ωB97M-V//ωB97X-D3(BJ) gives the gas-phase dissociation S(OH)(OEt)⁻ (rearranged) → S(OEt) + OH⁻ (remark: not checked against measurements) a dissociation energy at 0 K of 2.59 eV. hybrid DFT (HSE06) predicts that CsRu2As2 (space group #139) (r2SCAN structure) has a ballistic conductance per area (across the (001) plane) of 0.125 ×10¹⁵ S/m², a ballistic conductance per area (across the (100) plane) of 0.379 ×10¹⁵ S/m², a ballistic conductance per area (across the (110) plane) of 0.390 ×10¹⁵ S/m², a ballistic conductance per area (across the (101) plane) of 0.373 ×10¹⁵ S/m² and a ballistic conductance per area (across the (111) plane) of 0.388 ×10¹⁵ S/m². ωB97M-V//ωB97X-D3(BJ) predicts that gaseous AgI (name: silver monoiodide) (remark: not checked against measurements) has an adiabatic electron affinity of 1.46 eV. r²SCAN with HSE06 band edges + a hydrogenic model with r²SCAN's band mass gives a substitutional B impurity at the Zn site in cubic zinc(II) selenide (at the chemical-potential limit giving the lowest formation energy, Δμ(B) = -0.17 eV, Δμ(Zn) = -1.4 eV (elemental references)) (remark: not converged with the cell's size; not checked against measurements) a formation energy with Fermi level at valence band top (charge 0) of 2.58 eV. ωB97M(2)//PBE0-D3(BJ) gives the gas-phase reaction HfCp2Me2 → HfCp2Me + Me (remark: not checked against measurements) a bond dissociation enthalpy at 298 K of 290.6 kJ/mol. DFT (PBEsol) gives the step along [3-31] on the (110) surface of WSi2 (C11b structure, unreconstructed, one layer high, from the vicinal (3 2 -3) surface with terraces 5.7 Å wide) (remark: such dipoles came out smaller than the few measured ones) a step dipole moment per period (positive if it lowers the work function) of -0.058 D. one-shot HSE06 on r²SCAN+rVV10 orbitals and geometries predicts that a freestanding (110)-oriented monoclinic ZrO2 (P21/c) thin film with a thickness of 12 cation layers (bare) (remark: not checked against measurements; the k-mesh can miss a band edge) has an ionisation energy (mean of both faces) of 6.79 eV, an electron affinity (mean of both faces) of 1.46 eV and a calculated band gap (counting any surface states) of 5.32 eV. DFT (r2SCAN) gives the (H_i–N_i) defect complex in AlN (charge -2) a Bader charge of N (one atom 1.2 Å from the defect's centre) of -1.61 e, a Bader charge of Al (one atom 1.3 Å from the defect's centre) of 2.40 e, a Bader charge of N (one atom 1.6 Å from the defect's centre) of -1.61 e, a Bader charge of Al (one atom 2.0 Å from the defect's centre) of 2.40 e, a Bader charge of Al (mean over 2 atoms 2.5 Å from the defect's centre) of 2.42 e and a Bader charge of N (mean over 2 atoms 2.5 Å from the defect's centre) of -2.39 e. hybrid DFT (HSE06) gives the (Li_Mg–V_O) defect complex in MgO (in its lowest form at each charge) (remark: not checked against measurements) a relaxation volume (charge 0) of 0.9 Å³. r²SCAN-D4//ωB97X-D3(BJ) gives cleavage of the VCl–O bond in gas-phase VOCl (remark: not checked against measurements) a bond dissociation energy at 0 K of 6.46 eV. PBEsol ΔSCF on r²SCAN+rVV10 geometries predicts that a C atom (in C6H14NSi; bonded to 2 H and 2 C; one of 2 alike) of the adsorbed product of the step O-H* + SiMe3(NC4H8) → O-SiMe2(NC4H8)* + CH4 on hydroxylated α-cristobalite SiO2(101) (single silanols, 4.9 OH/nm²) (coverage 0.61 per nm²) (remark: its lab check passed, but had no case like this; the product may have lower forms) has a core-level C 1s binding energy (from the vacuum level of the adsorbate-free surface, calibrated to one measured line) of 290.45 eV. r²SCAN+rVV10 gives SiCl4 on the bare rhenium (0001) surface (coverage 0.95 per nm², intact) (remark: at best metastable, as a reacted form is lower in r2SCAN+rVV10) a shortest bond from adsorbate Cl to surface Re of 2.84 Å and a largest change in Si-Cl bond length on adsorption of 0.014 Å. transition-state theory on r²SCAN+rVV10 predicts that the reaction Mo(C6H6)2 → Mo(C6H6)* + C6H6 on a-Al2O3 (7.2 OH/nm²) (1.11 nm² cell, gas at 10 Pa) (remark: this method missed its lab check on sticking probabilities; a higher saddle may lie on the way; a lower path may exist; a structure isn't fully relaxed; an upper limit; one patch of a glass that a learned potential made; the slab has a lower form) has a log10 of the reaction probability per collision (250 °C) of -12.3. r²SCAN-D4//PBE0-D3(BJ) predicts that the gas-phase reaction Zr(OMe)3(OiPr) → Zr(OMe)3 + OiPr (remark: not checked against measurements) has a bond dissociation enthalpy at 298 K of 452.3 kJ/mol. hybrid DFT (HSE06) predicts that a Ge dangling bond (backed by three O) with added H near the interface of nitrided GeO2 on Ge(001) (5.1 Å into the amorphous GeO2 from interface 1) (remark: one site in one model; the defect moves or rebonds away from this site; a lower structure may be missing; not checked against measurements) has a binding energy (positive if bound) relative to interstitial H 5.1 Å into the amorphous GeO2 (Fermi level at the VBM of Ge) of 0.88 eV and a binding energy (positive if bound) relative to interstitial H 5.1 Å into the amorphous GeO2 (Fermi level at mid-gap of Ge) of 1.55 eV. PBE0-D3(BJ) gives the gas-phase reaction Co(dmap)2 + H2O → Co(OH)(dmap) + Hdmap (dmap: 1-dimethylamino-2-propoxo) a magnitude of the transition state's imaginary frequency of 357 cm-1, a O-H distance in the transition state (breaking bond) of 1.304 Å, a Co-O distance in the transition state (breaking bond) of 2.125 Å, a O-H distance in the transition state (forming bond) of 1.122 Å and a Co-O distance in the transition state (forming bond) of 2.098 Å. PBEsol ΔSCF on r²SCAN+rVV10 geometries gives a C atom (bonded to 2 O and C) of intact adsorbed EtCOOH on clean NiAl(110) (coverage 1.08 per nm²) (remark: its lab check passed, but had no case like this) a core-level C 1s binding energy (from the Fermi level, calibrated to one measured line) of 287.68 eV. hybrid DFT (HSE06) predicts that near-interface oxygen vacancy in a-HfO2/a-InGaZnO4 (6.3 Å into the amorphous InGaZnO4 from interface 1, at a site bonded to 2 Ga + 1 In) (remark: one site in one model; the glass itself may hold the carrier; a nearby site is lower; a lower state of another sort isn't counted; includes a wider rearrangement of the stack; not converged with the cell's size; a lower structure may be missing; this method missed its lab check) has a transition level above valence band of amorphous InGaZnO4 (+2/0) of 2.40 eV, a transition level below conduction band of amorphous InGaZnO4 (+2/0) of 0.22 eV, a transition level above valence band of amorphous HfO2 (+2/0) of 2.17 eV and a transition level below conduction band of amorphous HfO2 (+2/0) of 3.39 eV. hybrid DFT (HSE06) gives V_O with added H near the a-HfO2/a-In3GaZn2O8 interface (0.5 Å into the amorphous In3GaZn2O8 from interface 2) (remark: one site in one model; one charge is only metastable; the glass itself may hold the carrier; the passivant doesn't stay bonded at the defect; includes a wider rearrangement of the stack; this method missed its lab check) a transition level above valence band of amorphous In3GaZn2O8 (+3/+1) of 2.72 eV. optB88-vdW//r²SCAN+rVV10 gives bis(ethylcyclopentadienyl)ruthenium adsorbed on a full inhibitor layer of trimethoxy(phenyl)silane (bound by SiPh(OMe)3 → SiC8H11O2* + CH3O*; 1.1 per nm²) on bare TiN(100) (1.78 nm² cell) (remark: not checked against measurements) a molecular adsorption energy (negative if bound) of -1.18 eV. PBE0-D3(BJ)//ωB97X-D3(BJ) predicts that the gas-phase dissociative ionization e⁻ + Mo(vinyl)F5 → MoF5 + C2H3⁺ + 2 e⁻ (remark: not checked against measurements) has a thermochemical threshold energy at 0 K of 10.05 eV. r²SCAN-D4//PBE0-D3(BJ) predicts that the gas-phase reaction BiH2(NEt2) → BiH2(NHEt) + C2H4 (remark: not checked against measurements) has an activation enthalpy at 298 K (one step) of 217.4 kJ/mol. DFT (LDA) gives TiO2 with a rutile-type crystal structure ((110) film at -1% biaxial strain, space group Cmmm) (remark: not checked against measurements; its symmetry isn't settled) a strain energy relative to the stress-free cell of 12.3 meV per formula unit and a mean in-plane stress (positive if tensile) of -6.9 GPa. PBE0-D3(BJ)//ωB97X-D3(BJ) gives the gas-phase ion-pair formation e⁻ + Zn(NHtBu)2 → Zn(NHtBu)⁻ + NHtBu⁺ (rearranged) + e⁻ (remark: not checked against measurements) a thermochemical threshold energy at 0 K of 7.00 eV.